Computed values

When pyridine adsorbed on bare Mo(110) (1.12 nm² cell) is calculated with rev-vdW-DF2//r2SCAN+rVV10 (remark: this method missed its lab check on desorption), the molecular adsorption energy, E(surface + molecule) − E(surface) − E(molecule) is -2.86 eV.
When wurtzite GaN co-doped with Zn (4.17% of cation sites) and Si (4.17% of cation sites) (stress-free, single Ga44Zn2Si2N48 special quasirandom structure, lowest-barrier path found without constraints for polarization reversal in 48 formula units) is calculated with r2SCAN (remark: not checked against measurements), the energy barrier for polarization reversal is 114.7 meV per formula unit.
When ZrO2 (polar orthorhombic Pca2₁) doped with Al on 6.25% of the cation sublattice and charge-balanced by vacancies on 1.56% of O sites (biaxially strained (-1%) (111) film, one Zr30Al2O63 special quasi-random supercell, monodomain state, direction 1 the long axis and direction 3 the polar axis, with P measured from fluorite) is calculated with r2SCAN+rVV10 (remark: not checked against measurements; the polar phase is strongly distorted), the stiffness coefficient C44 is 69 GPa, the stiffness coefficient C55 is 37 GPa and the stiffness coefficient C66 is 82 GPa.
When a substrate-free ZrO2 film 6 cation layers thick, cut parallel to the (101) plane of the tetragonal P42/nmc crystal (indexed on a 3.6 × 3.6 × 5.2 Å cell, bare, doped with 1 Si for Zr per 45 Å² cell, dopants in the second cation layer) is calculated with one-shot HSE06 on r2SCAN+rVV10 orbitals and geometries (remark: the same calculation in r2SCAN+rVV10 missed its lab check), the dopant segregation energy referenced to the film's central layers (negative when segregation is favoured) is -0.244 eV per Si.
We ran r2SCAN-D4//ωB97X-D3(BJ) on gaseous SiBr(NMe2)3 (name: bromotris(dimethylamino)silane) (remark: not checked against measurements; the ion is at best metastable) and found that its vertical photodetachment energy of the anion is 1.73 eV.
We ran ωB97M-V//ωB97X-D3(BJ) on H atom loss from the rearranged gas-phase RuH2F⁺ ion to give RuHF⁺ (remark: not checked against measurements) and found that its dissociation energy D_0 is 2.99 eV.
We ran PBEsol with a finer k-mesh on r2SCAN+rVV10 geometries on a shorted capacitor of polar (Pca21) ZrO2 (001) between Mo(110) electrodes (6 cation planes thick, bcc Mo strained to fit the film, abrupt single-domain model, polarization counted from cubic fluorite) (remark: the same calculation in r2SCAN+rVV10 missed its lab check; the film is so thin that its interfaces distort its middle; includes any change in the interface's bonding) and found that its change in electron barrier height on polarisation reversal (pointing away from the electrode minus towards it) is 0.09 eV.
When the gas-phase dissociative ionization e⁻ + AlH2(NHMe) → AlH(NHMe) + H⁺ + 2 e⁻ is calculated with B2GP-PLYP-D3(BJ)//ωB97X-D3(BJ) (remark: not checked against measurements), the minimum energy thermochemically required for the reaction at 0 K is 17.14 eV.
We ran CCSD(T)//ωB97X-D3(BJ) on the electron-induced loss of a singly charged fluorine cation from gas-phase MoF2 leaving neutral MoF and 2 free electrons (remark: not checked against measurements) and found that its minimum energy thermochemically required for the reaction at 0 K is 22.58 eV.
When TiSi2(s) growth from the gas-phase reactants TiBr4 + 2 SiCl4 + 6 H2 with 4 HBr and 8 HCl as gaseous by-products is calculated with r2SCAN+rVV10//rev-vdW-DF2 (remark: this method missed its lab check, putting depositions too far uphill), the ZPE-uncorrected reaction energy (electronic energies only) is 9.78 eV, the free energy change of the reaction at 200 °C, 1 bar of each gas is 7.44 eV, the free energy change of the reaction at 300 °C, 1 bar of each gas is 6.96 eV and the free energy change of the reaction at 400 °C, 1 bar of each gas is 6.49 eV.
We ran one-shot HSE06 on r2SCAN+rVV10 orbitals and geometries on a freestanding Hf0.5Zr0.5O2 membrane with (110) faces and 8 cation layers, derived from the monoclinic P21/c polymorph (alternating Hf/Zr planes, (2×1) surface cell, no adsorbates) (remark: not checked against measurements; the k-mesh can miss a band edge) and found that its ionisation energy on the higher-vacuum-level side is 6.72 eV, its ionization potential (IP) at the face with the lower vacuum level is 6.67 eV, its E_EA on the high-vacuum-level side of the film is 1.49 eV, its electron affinity of the surface with the lower vacuum level is 1.44 eV and its computed E_g (counting any surface states) is 5.23 eV.
When an ordered monolayer of the thiol C11H24S (R-SH → RS* + ½ H2, R = undecyl) on (0001) face of bare ruthenium (5.29 molecules/nm², 1 per cell) is calculated with optB88-vdW on rev-vdW-DF2 geometries (remark: not checked against measurements), the average reaction energy per adsorbate (uncoated surface and gas as reference, negative = favourable) is -3.21 eV.